Calculated properties

BeZnSe2 [Pm] / r²SCAN / volume 20 Å3/atom
ZrS₃ [P2₁/m] / SCAN+rVV10 / volume 21 Å3/atom